Computed values

When the sodium lithium rhodium hydride Na2LiRhH6 (space group Fm-3m) is calculated with MS-B86bl, the electron band mass is 0.71 m₀.
When a neutral Zr monovacancy (v_Zr) in intermetallic ZrV4Ru5 (space group P4/mmm) (40-atom cell, from the pure elements) is calculated with PET-MAD-S 1.6 (machine-learned potential), the ΔEf is 2.75 eV.